We ran DFT-PBEsol on tetragonal Sr₂Ru₂O₇ (No. 141) and found that its lattice parameter a is 7.319 Å and its cell length c is 10.35 Å.
We ran DFT-PBEsol on tetragonal In₂Cu₂BiSb (No. 115) (remark: doubtful) and found that its density of states N(E) averaged over approximately EF ± 0.4 eV is 0.492 states/eV per atom.
When hexagonal Ni₃Co (No. 194) is calculated with MACE-MPA-0 (machine-learned potential), the bulk modulus K is 214 GPa.
We ran HISS on a neutral Mo vacancy (site 1 of 3) in trigonal Nb₃Mo₃Al₂C₄ (No. 156) (48 atoms/cell) and found that its density of states N(E) averaged over approximately EF ± 0.4 eV is 0.316 states/eV per atom.
When SrMn2SiGe (Cmcm) is calculated with DFT-PBEsol (remark: doubtful: it relaxed to a cell whose proportions differ from the given one's by over 8%), the density of states N(E) averaged over approximately EF ± 0.4 eV is 0.616 states/eV per atom, the spin polarization around the Fermi energy is -34.52 %, the Hill shear modulus is 57.67 GPa, the E_VRH is 139.1 GPa, the highest Γ-point phonon frequency of the simulation cell is 371.5 cm⁻¹ and the maximum spin magnetic moment on a single atom is 2.060 μB.
We ran SOGGA on monoclinic V₉W (No. 11) and found that its calculated band gap Eg is 0.00 eV.
We ran rVV10 on a nanosheet of rhombohedral Hf₃TiTe₈ (No. 166) (N = 2 layers) and found that its calculated band gap Eg is 0.00 eV.
We ran OFR2 on orthorhombic Mg₄SiGeO₈ (No. 26) and found that its direction-averaged hole mass mh (harmonic mean) is 2.185 m₀.
When a nanosheet of monoclinic Pt₅Se₉Te (No. 8) (N = 2 layers) is calculated with HSE06+D3(BJ) (remark: doubtful), the electron affinity (EA) is 4.59 eV.
When a neutral S vacancy (site 4 of 5) in monoclinic Zn₆S₅Se (No. 6) (24 atoms/cell) is calculated with DFT-HSE06, the calculated largest spacing between adjacent energy levels near the Fermi level is 2.045 eV and the calculated HOMO-LUMO energy gap ΔEHL is 2.045 eV.
When triclinic FrSnTe₃(001) surface (No. 2) (7.1 Å slab) is calculated with DFT-HSE06, the surface formation energy is 0.22 J/m^2.
We ran vdW-DF3-opt2 on a neutral Au vacancy in tetragonal ScIrAu₂ (No. 123) (32 atoms/cell) and found that its density of states N(E) averaged over approximately EF ± 0.4 eV is 0.245 states/eV per atom.
When Cs2AgGaCl6 (Fm-3m) is calculated with DFT-HSE06, the lattice parameter a is 10.37 Å, the mass density is 3.911 g/cc, the ⟨dNN⟩ is 2.689 Å and the min. internuclear distance is 2.393 Å.
When orthorhombic InAl₂AsSb₂(010) surface (No. 44) (19.4 Å slab) is calculated with DFT-PBEsol, the surface formation energy is 0.62 J/m^2.
We ran DFT-r2SCAN on monoclinic Sn₂Ge₈S₂Te₇Se (No. 6) and found that its direction-averaged hole mass mh (harmonic mean) is 0.055 m₀.
We ran DFT-r2SCAN on Mn on the Ni site (next to 8 Ni and 4 Pt) in orthorhombic FePt₃Ni₁₂ (No. 69) (site fraction 1/24) and found that its density of states N(E) averaged over approximately EF ± 0.4 eV is 0.916 states/eV per atom, its spin polarization around the Fermi energy is -65.49 %, its total spin moment per cell is 30.28 μB and its maximum spin magnetic moment on a single atom is 3.812 μB.
When tetragonal ZrPd₁₄Au (No. 123) is calculated with r2SCAN+SOC, the density of states N(E) averaged over approximately EF ± 0.4 eV is 1.136 states/eV per atom.
When a neutral La vacancy (14-fold site) in orthorhombic La₃Pd (No. 63) (24 atoms/cell) is calculated with r2SCAN+SOC, the density of states N(E) averaged over approximately EF ± 0.4 eV is 1.264 states/eV per atom.
When monoclinic MgLa₂MoO₆ (No. 12) is calculated with DFT-HSE06, the density of states N(E) averaged over approximately EF ± 0.4 eV is 0.002 states/eV per atom and the maximum spin magnetic moment on a single atom is 1.196 μB.
When orthorhombic KLaYMnO₅ (No. 44) is calculated with SevenNet-0 (machine-learned potential), the highest Γ-point phonon frequency of the simulation cell is 516.7 cm⁻¹.
When CrPd5Te (P4/mmm) is calculated with DFT-HSE06 (remark: not the ground state), the maximum spin magnetic moment on a single atom is 3.607 μB.
When orthorhombic Ce₂Ni₂Sn(010) surface (No. 71) (5.8 Å slab) is calculated with DFT-PBEsol, the density of states N(E) averaged over approximately EF ± 0.2 eV is 2.202 states/eV per atom, the spin polarization around the Fermi energy is 30.55 % and the maximum spin magnetic moment on a single atom is 0.278 μB.
We ran HISS on trigonal BeCdSSe(11-20) surface (No. 156) (17.1 Å slab) and found that its electron affinity (EA) is 3.12 eV.
When a (010)-cut slab of MgZrNi₂ (around 10 Å in thickness, indices relative to the ordered structure's axes, outermost Mg exchanged for In) is calculated with BEEF-vdW, the density of states N(E) averaged over approximately EF ± 0.2 eV is 0.796 states/eV per atom.